Computed values

the first transition state in the aqueous cleavage of the Si-H bond of Si(SiH3)3-H (a cluster model of silicon) by OH⁻, 4 further explicit waters, etchant at 1 mol/L, associative path; at this point: Si-O forms by B3LYP-D4/C-PCM → Si-H distance (bond to the leaving group) 1.550 Å, magnitude of the imaginary frequency 110 cm-1, Si-O distance (forming bond) 2.259 Å, angle between the forming bond and the bond to the leaving group 178 degrees
intermediate in the aqueous cleavage of the Si-H bond of SiH2(OH)-H by HF, 3 further explicit waters, etchant at 1 mol/L, associative path; at this point: adduct by B3LYP-D4/C-PCM → Si-H distance (bond to the leaving group) 1.490 Å, Si-F distance (new bond) 1.769 Å, angle between the new bond and the bond to the leaving group 91 degrees
metathesis reaction SiHCl2CH3 + Al(CH3)3 → SiCl2(CH3)2 + AlH(CH3)2 in the gas phase by ωB97X-D3(BJ) → Si-H distance (reacting bond in the first reactant) 1.48 Å, Si-H Mayer bond order (reacting bond in the first reactant) 0.94, Hirshfeld charge on the Si in the first reactant 0.36 e, Al-C distance (reacting bond in the second reactant) 1.96 Å, Al-C Mayer bond order (reacting bond in the second reactant) 1.05, Hirshfeld charge on the Al in the second reactant 0.59 e
second transition state in the aqueous cleavage of the Si-H bond of Si(SiH3)2(OH)-H (a cluster model of silicon) by HF2⁻ with NH4⁺, 3 further explicit waters, etchant at 1 mol/L, its parts already together, associative path; at this point: Si-H breaks and H transfer by B3LYP-D4/C-PCM → Si-H distance (bond to the leaving group) 1.861 Å, magnitude of the imaginary frequency 907 cm-1